Simulation summary

1. CdB2SiO6 [R-3]: SevenNet-0 (machine-learned potential) bulk modulus 141 GPa